DFT results

CH2CHO* → CH2CO* + H* on Pt(111)
functional: RPBE//rev-vdW-DF2
activation barrier relative to the adsorbed reactant: 0.30 eV

elementary step SiHCl3* → SiHCl2* + Cl* on CoSi(100) (Co/Si termination, CO precoverage 3.4 nm⁻²), 1.17 nm² cell
functional: optB88-vdW//rev-vdW-DF2
remark: the same calculation in rev-vdW-DF2 missed its lab check on clean surfaces' barriers; an adsorbed state may be short-lived; only an estimate, as no saddle converged
activation barrier relative to the adsorbed reactant: 0.31 eV

I abstraction from adsorbed SiI2N(C(CH3)(NCH(CH3)2))(CH(CH3)2) to give adsorbed SiIN(C(CH3)(NCH(CH3)2))(CH(CH3)2) and adsorbed I on the Ni/Si-terminated NiSi(010) surface (axes b < a < c)
functional: rev-vdW-DF2
remark: this method missed its lab check
activation barrier relative to the adsorbed reactant: 0.05 eV

the reaction Ru(PhEt)(chd)* → Ru(cyclo[C(CH2CH2)CHCHCHCHCH])(chd)* + H* on Ru(10-15) precovered with 11.8 H per nm², 1.69 nm² cell, PhEt: ethylbenzene, chd: 1,3-cyclohexadiene
functional: r2SCAN+rVV10//rev-vdW-DF2
remark: the same calculation in rev-vdW-DF2 missed its lab check on clean surfaces' barriers; an adsorbate's ring lies on the surface, and has nearly left its metal
activation barrier relative to the adsorbed reactant: 0.87 eV

the reaction Co(CH2CHCH2)(CO)* → Co(CH2CHCH2)* + CO* on Co/Si-terminated CoSi2(110)
functional: optB88-vdW//rev-vdW-DF2
remark: the same calculation in rev-vdW-DF2 missed its lab check
activation barrier relative to the adsorbed reactant: 0.21 eV

reaction SiH3N(CH3)2* → N(CH3)2* + SiH3* on Ni-terminated δ-Ni2Si(100) (axes b < a < c) precovered with 2.9 PF3 per nm², 1.05 nm² cell
functional: rev-vdW-DF2
remark: this method missed its lab check on clean surfaces' barriers; the layer rearranges into a higher form than its reference, and a lower one may exist; an adsorbed state may be short-lived; it may split as it lands
activation barrier relative to the adsorbed reactant: 0.76 eV

reaction Rh(EtCp)(cod)* → Rh(EtCp)* + cod* on Rh(211) precovered with 11.2 H per nm², 1.78 nm² cell, cod: 1,5-cyclooctadiene
functional: rev-vdW-DF2
remark: this method missed its lab check on clean surfaces' barriers; an adsorbate's ring lies on the surface, and has nearly left its metal; the barrier may be too high, as the path starts above the reactants' lowest state; a lower path, on which other bonds change too, may exist; DFT didn't follow the whole path
activation barrier relative to the adsorbed reactant: 1.51 eV

loss of the cyclic CCHCHCHCHCH ligand from adsorbed W(cyclo-CCHCHCHCHCH) to the W(110) surface, leaving W*
functional: optB88-vdW//rev-vdW-DF2
remark: the same calculation in rev-vdW-DF2 missed its lab check; an adsorbate's ring lies on the surface, and has nearly left its metal
activation barrier relative to the adsorbed reactant: 0.72 eV

the reaction H2O* → OH* + H* on Mo(321) precovered with 2.4 (Cp) per nm², 1.67 nm² cell
functional: r2SCAN+rVV10//rev-vdW-DF2
remark: the same calculation in rev-vdW-DF2 missed its lab check on clean surfaces' barriers; the layer has a lower arrangement that the search missed
activation barrier relative to the adsorbed reactant: 0.42 eV

decomposition of surface-bound NH3 to surface-bound NH2 and H on Ir(211) with 9.1 coadsorbed NH per nm², 1.09 nm² cell
functional: optB88-vdW//rev-vdW-DF2
remark: the same calculation in rev-vdW-DF2 missed its lab check on clean surfaces' barriers
activation barrier relative to the adsorbed reactant: 1.43 eV
Ea,app (from the gas-phase reactant): 0.49 eV
ΔEa,app (covered − clean), with gas-phase reference states: 0.96 eV

Al(CH3CH(CH2)CH3)3* → Al(CH3CH(CH2)CH3)2* + CH3CH(CH2)CH3* at the Al-terminated RuAl (100) surface
functional: optB88-vdW//rev-vdW-DF2
remark: the same calculation in rev-vdW-DF2 missed its lab check
activation barrier relative to the adsorbed reactant: 0.62 eV

reaction Al(N(CH3)2)3* → Al(N(CH3)2)2* + N(CH3)2* on Al-terminated θ-CuAl2(001) precovered with 2.2 dmap per nm², 1.83 nm² cell, dmap: 1-dimethylamino-2-propoxide
functional: RPBE//rev-vdW-DF2
remark: the layer rearranges into a higher form than its reference, and a lower one may exist; the surface itself rearranges; the reactant is unbound in this method, so this means little
activation barrier relative to the adsorbed reactant: 1.20 eV

Ta(CH3O)4(NH)* → Ta(CH3O)3(NH)* + CH3O* on the N-terminated ε-TaN(10-11) surface
functional: optB88-vdW//rev-vdW-DF2
remark: the same calculation in rev-vdW-DF2 missed its lab check; the barrier may be too low, as DFT didn't follow the whole path
activation barrier relative to the adsorbed reactant: 0.12 eV

MoO2Cl2* → MoO2Cl* + Cl* on O-precovered, Si-terminated Mo3Si(110) (11.8 O/nm²), 1.35 nm² cell
functional: rev-vdW-DF2
remark: this method missed its lab check on clean surfaces' barriers; the surface itself rearranges; the layer rearranges into a higher form than its reference, and a lower one may exist; it may split as it lands; the layer has a lower arrangement that the search missed
activation barrier relative to the adsorbed reactant: 0.48 eV

the reaction COOH* → CO* + OH* on Al/Cu-terminated η2-CuAl(001) (axes b < c < a)
functional: RPBE//rev-vdW-DF2
activation barrier relative to the adsorbed reactant: 0.79 eV

reaction Co(tmeda)* → Co(CH3N(CH2)CH2CH2N(CH3)CH3)* + H* on Al/Co-terminated CoAl(110) precovered with 5.5 AlCl per nm², 0.91 nm² cell, tmeda: tetramethylethylenediamine
functional: RPBE//rev-vdW-DF2
remark: an adsorbed state may be short-lived
activation barrier relative to the adsorbed reactant: 1.64 eV
activation barrier for the back reaction starting from separately adsorbed products: 0.59 eV